First-principles data

Compound; Space group; Case; Method; Remark; Result; experiment
ZnScInSSe3; P1; -; r2SCAN meta-GGA; -; "lattice constant a 5.716 Å; lattice constant b 5.794 Å; lattice constant c 6.991 Å; density 4.341 g/cm³; mean distance to the nearest neighbour 2.437 Å"; -
InAgTe2; I-42m, No. 121; +0.5% biaxial strain in the (110) plane; DFT (PBEsol); doubtful; static dielectric constant 13.8; unstrained InAgTe2 (I-42d): static permittivity 16.1 (298 K)